ilmenite cadmium metastannate, substitutional N on the O site (N_O), on 1 of 24 sublattice sites; r²SCAN+D3(BJ)-ATM (remark: doubtful: it includes the strain energy of another functional's geometry); substitutional energy 4.8 eV
manganese iron germanide (MnFeGe) (Pmmn); HSE12s; magnetic moment 2.3 μ_B/atom
MnAu2Ag6 (C2/m); r²SCAN+rVV10; DOS within ~0.2 eV of E_F 0.298 states/eV per atom; maximum site-projected spin moment 4.388 μ_B
Pt5Ag intermetallic (P4/mmm), (110) facet, slab thickness = 9.8 Å; HSE06; DOS within ~0.2 eV of E_F 0.837 states/eV per atom
CaNb3O8 (Cm); MACE-MPA-0 (machine-learned potential); K_0 124 GPa
Y2TiPd9 (P4/mmm), neutral Y interstitial, 24-atom cell, from the pure elements; PET-OMat-S (machine-learned potential) (remark: doubtful: the cell's symmetry or starting geometry may have kept it from a lower structure); defect formation enthalpy ΔH_f 5.3 eV
Al5Se8 (F-43m), (001) surface, 5.2 Å film; LDA; calculated energy gap 0.0 eV
Ni3In2Se2 (R-3m), Fe substituting for Ni, 1 in 12; PBEsol; DOS within ~0.4 eV of E_F 0.534 states/eV per atom; DOS spin polarization near E_F -7.91 %; total magnetization of the cell 1.925 μ_B; maximum site-projected spin moment 1.697 μ_B
TaRu5 intermetallic (P-62m), (10-10) facet, slab thickness = 4.1 Å; MACE-MPA-0 (machine-learned potential); surface formation energy 2.7 J/m²
Cr2AlB2 MAB phase, (100) facet, slab thickness = 5.8 Å; PBEsol; surface formation energy 3.7 J/m²
La5ScZn4 intermetallic, (110)-oriented film, around 8 angstroms thick, outermost zinc swapped out for mercury; HSE06; calculated energy gap 0.0 eV
W2Ir3RhAl2 intermetallic (I4mm); HSE06; formation energy per atom -0.8 eV atom⁻¹
NbW2 intermetallic (P-3m1), (10-10) facet, slab thickness = 3.9 Å; r²SCAN; avg. NN distance r_NN 2.497 angstrom; extent of the slab's atomic coordinates along the surface normal 2.280 angstrom; closest atom–atom distance 2.368 angstrom
barium scandium copper selenide (BaScCuSe3) (Cmcm), substitutional Cl on the Se site (Cl_Se) (4-fold site), on 1 of 18 sublattice sites; rev-vdW-DF2 (remark: doubtful: it includes the strain energy of another functional's geometry); substitutional energy 0.0 eV
silver cadmium gallium selenide (AgCd2GaSe4) (Cm), (010) facet, slab thickness = 6.3 Å; PBEsol+D3(BJ) (remark: doubtful: it includes the strain energy of another functional's geometry); surface formation energy 0.6 J/m²
Mg2Ta2Ir3 intermetallic (R-3m), neutral Ir vacancy (V_Ir) (11-fold site), supercell of 28 atoms; r²SCAN+SOC; DOS within ~0.4 eV of E_F 0.392 states/eV per atom
Au2Sn3 intermetallic (P63/mmc); PBEsol (remark: doubtful); DOS within ~0.4 eV of E_F 0.390 states/eV per atom
titanium tin sulfide (TiSnS4) (P2221), neutral antisite S on the Sn sublattice (S_Sn), supercell size: 24 atoms, reference: pure elements; AM05 (remark: doubtful: it includes the strain energy of another functional's geometry); defect formation enthalpy ΔH_f 1.6 eV
Cd2HgS2Te (Imm2); Stillinger-Weber (force field); atomic volume 28 A^3/atom
magnesium vanadium oxide (MgV4O10) (Amm2), substitutional Ti on the vanadium site (Ti_V) (9-fold site), on 1 of 12 sublattice sites; r²SCAN; lattice constant a 11.22 angstrom; lattice parameter b 3.601 angstrom; c lattice constant 10.03 angstrom; mean shortest interatomic distance from the doping site 1.680 angstrom; relative change in volume per atom 0.376 %
Pb6Sn6S8Te3Se (Cm); PBEsol; average distance d_avg from Se to the 6 nearest atoms 3.008 angstrom; average distance d_avg from Te to the 6 nearest atoms 3.126 angstrom
Sn2As2Se5 (P-3m1), substitutional S on the Se site (S_Se) (next to 3 As), on 1 of 20 sublattice sites; HISS (remark: doubtful: the cells may differ in a second way, such as a distortion that only some of them made, so their differences needn't come from the stated change); calculated largest eigenvalue gap in the neighborhood of the Fermi level 0.431 eV
Hf2Rh2Au intermetallic (P4/mbm); PBEsol; atomic volume 17 A^3/atom
K2NiBr5 (I4mm); r²SCAN; calculated largest eigenvalue gap in the neighborhood of the Fermi level 0.582 eV; calculated HOMO-LUMO gap 0.582 eV
B2 PtAl (Pm-3m); PBEsol; DOS within ~0.4 eV of E_F 0.338 states/eV per atom
Ti3GeO8 (P2), neutral O vacancy (V_O) (site 3 of 4), supercell size: 24 atoms, reference: pure elements; rMS-RPBEl (remark: doubtful: it includes the strain energy of another functional's geometry); defect formation enthalpy ΔH_f 3.7 eV
scandium hafnium nitride (Sc2Hf3N4) (P-3m1), substitutional W on the Hf site (W_Hf) (3-fold site), on 1 of 12 sublattice sites; BEEF-vdW; DOS within ~0.4 eV of E_F 0.284 states/eV per atom
Sc2S2Se (Immm), substitutional Br on the Se site (Br_Se), on 1 of 7 sublattice sites; SevenNet-l3i5+D3(BJ) (machine-learned potential); substitutional energy -0.7 eV
gallium aluminum phosphide (Ga2AlP3) (C222); PBEsol; orientationally averaged effective hole mass (harmonic average) 0.254 m0
CsNaPo (P4/nmm), (100) surface, 5.4 Å film; LDA; E_vac − E_CBM 1.1 eV
Sc4HfNi5 intermetallic (P4/mmm), neutral Hf vacancy (V_Hf), supercell size: 40 atoms, reference: pure elements; r²SCAN; defect formation enthalpy ΔH_f 2.8 eV
Hf3TaS2Te5Se (Pm); rVV10; atomic volume 28 A^3/atom